DFT results

r²SCAN+rVV10 predicts that Ge substituting for Mg (GeMg) in post-perovskite MgSiO3 (1/6 substitution) has a substitution energy of 5.6 eV. PBEsol gives Sb substituting for P (site 1 of 6) in Ga7P6As (Cm) (1 in 12) (remark: doubtful: it relaxed to a cell whose proportions differ from the given one's by over 8%) a substitution energy of 0.9 eV. MACE-MPA-0 (machine-learned potential) gives Cd substituting for Zn (site 3 of 5) in Ba2AgZn7 (P-4m2) (1 in 28) a substitution energy of 0.0 eV. r²SCAN predicts that S substituting for Sb (SSb) (6-fold site) in InSb-IV (No. 63) (1/12 substitution) has a substitution energy of -0.9 eV.